Calculated properties

crystal	case	functional	remark	result
Cl replacing Si at the Σ11 (113)[1-10] STGB in fluorite-structure CoSi2	one impurity atom per 0.94 nm²	r2SCAN	not checked against measurements; may not be fully relaxed; the host has moments that may be an artifact; the fracture surfaces are metastable	Rice-Wang change in the work of separation per solute atom (negative if embrittling) (solute at its most stable site on either fracture surface) -3.50 eV; change in the work of separation per area (solute at its most stable site on either fracture surface) -0.60 J/m²; free-surface segregation energy from a substitutional site in bulk CoSi2 (negative if bound) (solute at its most stable site on either fracture surface) -4.76 eV
Mn substituting for Al at the Σ3 (111)[1-10] symmetric tilt grain boundary in CsCl-type RuAl	one solute atom per 0.62 nm²	r2SCAN	not checked against measurements; the fracture surfaces are metastable	Rice-Wang change in the work of separation per solute atom (negative if embrittling) (solute at its most stable site on either fracture surface) -0.10 eV; change in the work of separation per area (solute at its most stable site on either fracture surface) -0.03 J/m²; free-surface segregation energy from a substitutional site in bulk RuAl (negative if bound) (solute at its most stable site on either fracture surface) -0.09 eV